According to r²SCAN-D4//ωB97X-D3(BJ), the gas-phase dissociation Mg(iPr)2 → Mg(iPr) + iPr (remark: not checked against measurements) has a bond dissociation energy at 0 K of 1.72 eV. At the B2GP-PLYP-D3(BJ)//ωB97X-D3(BJ) level, the gas-phase reaction PH₂[N(SiMe3)2] → PH₂ + N(SiMe3)2 (hmds: bis(trimethylsilyl)amido) (remark: not checked against measurements) shows a bond dissociation energy at 0 K of 3.41 eV. According to B2GP-PLYP-D3(BJ)//ωB97X-D3(BJ), the gas-phase dissociation Ir(iPr-amd)(C2H4) → Ir(C2H4) + iPr-amd (iPr-amd: N,N'-diisopropylacetamidinato) (remark: not checked against measurements) has a bond dissociation energy at 0 K of 3.97 eV. According to CCSD(T)//ωB97X-D3(BJ), the gas-phase dissociation GaCl3(SMe2) → GaCl2(SMe2) + Cl (remark: not checked against measurements) has a bond dissociation energy at 0 K of 4.44 eV. At the r²SCAN-D4//ωB97X-D3(BJ) level, the gas-phase dissociation BMe2(NC4H8) → BMe2 + NC4H8 (ligand: pyrrolidino) (remark: not checked against measurements) shows a bond dissociation energy at 0 K of 4.91 eV. According to CCSD(T)//ωB97X-D3(BJ), the gas-phase dissociation Ta(NtBu)Cl → Ta(NtBu) + Cl (remark: not checked against measurements) has a bond dissociation energy at 0 K of 4.42 eV. At the r²SCAN-D4//ωB97X-D3(BJ) level, the gas-phase dissociation Y(OH)(OEt)2 → Y(OEt)2 + OH (remark: not checked against measurements) shows a bond dissociation energy at 0 K of 5.09 eV. According to r²SCAN-D4//ωB97X-D3(BJ), the gas-phase dissociation SbCl2(OSiMe3) → SbCl2 + OSiMe3 (remark: not checked against measurements) has a bond dissociation energy at 0 K of 3.68 eV. At the B2GP-PLYP-D3(BJ)//ωB97X-D3(BJ) level, the gas-phase dissociation PtCl2(cod) → PtCl2 + cod (cod: 1,5-cyclooctadiene) (remark: not checked against measurements) shows a bond dissociation energy at 0 K of 3.78 eV. At the r²SCAN-D4//ωB97X-D3(BJ) level, bond scission in a free Cr(CO)₄(N₂) molecule to form Cr(CO)₄ and N₂ (remark: not checked against measurements) shows a bond dissociation energy at 0 K of 1.05 eV. According to ωB97M-V//ωB97X-D3(BJ), the gas-phase dissociation CoCp(C4H6) → Co(C4H6) + Cp (ligand: butadiene) (remark: not checked against measurements; the double hybrid and the other functionals disagree; a ground state's spin is unsure) has a bond dissociation energy at 0 K of 3.86 eV.